DFT results

LaBi<sub>5</sub>O<sub>9</sub> (Cm) by HSE06 => calculated minimum direct energy gap 3.06 eV
BeAlH5 (P21) by HSE06 => calculated minimum direct energy gap 4.78 eV
SrIn<sub>2</sub>I<sub>8</sub> (I422) by HSE06 => calculated minimum direct energy gap 3.13 eV, bandgap calculated with spin–orbit coupling (SOC) 2.77 eV
NaCaAsO4 (Cmcm) by HSE06 => calculated minimum direct energy gap 5.50 eV
MgSnO<sub>3</sub> (R3c) by PBEsol => calculated minimum direct energy gap 2.55 eV
Cu<sub>3</sub>AsO<sub>4</sub> (P-3m1) by HSE06 => calculated minimum direct energy gap 1.86 eV, bandgap calculated with spin–orbit coupling (SOC) 1.51 eV
PbLa2Br2 (P-3m1) by HSE06 => calculated minimum direct energy gap 0.82 eV, bandgap calculated with spin–orbit coupling (SOC) 0.16 eV
ZrAgIn (F-43m) by HSE06 => calculated minimum direct energy gap 0.26 eV
Li<sub>2</sub>BiS<sub>3</sub> (P-1) by HSE06 => calculated minimum direct energy gap 2.11 eV, bandgap calculated with spin–orbit coupling (SOC) 1.77 eV
SrV<sub>4</sub>O<sub>9</sub> (P4/n) by HSE06 => calculated minimum direct energy gap 4.02 eV, crystal density 3.80 g cm⁻³, decomposition energy (negative if stable) 0 meV atom⁻¹
Sr<sub>3</sub>Al<sub>2</sub>O<sub>6</sub> (I4/mmm) by HSE06 => calculated minimum direct energy gap 3.86 eV; vs observed: Sr3Al2O6 (Pa-3): band gap 6.3 eV
SrCr<sub>2</sub>O<sub>7</sub> (P4<sub>2</sub>/nmc) by r2SCAN+U => calculated minimum direct energy gap 2.83 eV
Ba2AlSbS5 (Pnma) by r2SCAN+rVV10 => calculated minimum direct energy gap 2.98 eV
Magnéli phase V<sub>6</sub>O<sub>11</sub> by HSE06 => calculated minimum direct energy gap 1.25 eV, crystal density 4.69 g cm⁻³, decomposition energy (negative if stable) 16 meV atom⁻¹
GaSI (Pnnm) by HSE06 => calculated minimum direct energy gap 1.92 eV
ScCrO3 (Pnma) by HSE06 => calculated minimum direct energy gap 4.35 eV, crystal density 4.86 g cm⁻³, decomposition energy (negative if stable) 34 meV atom⁻¹
Bi2MgO6 (P42/mnm) by HSE06 => calculated minimum direct energy gap 1.04 eV; vs observed: band gap 1.8 eV (approximate, n-type conducting)
RbLiMgS<sub>2</sub> (I-4m2) by HSE06 => calculated minimum direct energy gap 4.41 eV
NdSb3Te6 (P21/m) by HSE06 (remark: 4f levels left out) => calculated minimum direct energy gap 0.84 eV, bandgap calculated with spin–orbit coupling (SOC) 0.61 eV
InVO<sub>4</sub> (Cmcm) by HSE06 => calculated minimum direct energy gap 4.71 eV
GaAsSe (Pnma) by HSE06 => calculated minimum direct energy gap 1.81 eV
Mg2InSbN4 (Pmn21) by HSE06 => calculated minimum direct energy gap 2.24 eV
YAl<sub>3</sub>N<sub>4</sub> (Cm) by HSE06 => calculated minimum direct energy gap 4.28 eV
CuZn<sub>2</sub>GaTe<sub>4</sub> (I-42m) by HSE06+D3 => calculated minimum direct energy gap 1.91 eV, bandgap calculated with spin–orbit coupling (SOC) 1.62 eV, crystal density 5.98 g cm⁻³, decomposition energy (negative if stable) 4 meV atom⁻¹